DFT results

When MoReB<sub>4</sub> (#187) is calculated with r²SCAN, the E<sub>f</sub> is -0.40 eV atom⁻¹.

When Zn<sub>4</sub>Be<sub>12</sub>Se<sub>15</sub> (#217) is calculated with r2SCAN+rVV10, the rigidity modulus is 49 GPa and the modulus of elasticity is 121 GPa.

When Ti<sub>3</sub>GeO<sub>8</sub> (#115) is calculated with r2SCAN+U, the bulk modulus B<sub>0</sub> is 200 GPa.

We ran r2SCAN+rVV10 on MgNiCu<sub>2</sub>Sb<sub>2</sub> (#24) and found that its E<sub>f</sub> is -0.18 eV atom⁻¹.

When ordered In<sub>0.25</sub>Al<sub>0.75</sub>Sb (#26) is calculated with r²SCAN, the bulk modulus B<sub>0</sub> is 53 GPa.

When the (001) surface of LaNbO4 (Pnma) is calculated with r2SCAN+rVV10, the VBM depth below vacuum is 6.86 eV.

We ran HSE06+D3 on BaZrSb2 (I-42d) and found that its net magnetic moment μ is 0.00 μB per atom.

When Sc<sub>3</sub>SiSb (#129) is calculated with r²SCAN, the volume is 22.4 Å³/atom.

We ran r²SCAN on Ti<sub>2</sub>SbTe<sub>2</sub> (#194) and found that its density ρ is 6.03 g/cm3, its signed distance to the hull of all other phases (positive above) is 25 meV per atom and its E<sub>coh</sub> per atom is 4.00 eV atom⁻¹.

When BaGeSiO<sub>5</sub> (#11) (carriers: electrons) is calculated with HSE06 with spin-orbit coupling where it matters, at 300 K, the density of states effective mass for electrons m<sub>de</sub> with the HSE06 hybrid functional is 0.51 m_0.

When the (10-17) surface of Ra2P2S6 (R-3m) is calculated with r2SCAN+rVV10 (remark: perhaps lowered by a distortion), the γ<sub>surf</sub> is 0.34 J m-2.

When Ti4Pd20AgAu11In4 (P2) is calculated with r²SCAN, the volume is 16.0 Å³/atom.